DFT results

[r²SCAN] InAl5P2As4 (P3m1), neutral In vacancy, 48-atom cell (remark: doubtful: the moment doesn't fit the electron count, so bands are partly filled on this k-mesh): net spin magnetisation per cell = 1.223 Bohr magnetons, highest spin moment of any atom = 0.333 Bohr magnetons
[PBEsol] B₇P₄AsSb₂ (Cm), neutral Sb-site vacancy (site 1 of 2), 28-atom cell: net spin magnetisation per cell = 0.920 Bohr magnetons, highest spin moment of any atom = 0.112 Bohr magnetons
[r²SCAN] In₂Sc₃YN₆ (Amm2), neutral N-site vacancy (next to 1 In and 5 Sc), 24-atom cell (remark: doubtful): net spin magnetisation per cell = 0.292 Bohr magnetons, highest spin moment of any atom = 0.051 Bohr magnetons
[PBEsol] MnTlAsI₆ (P312), neutral As self-interstitial, 27-atom cell: net spin magnetisation per cell = 14 Bohr magnetons, highest spin moment of any atom = 4.416 Bohr magnetons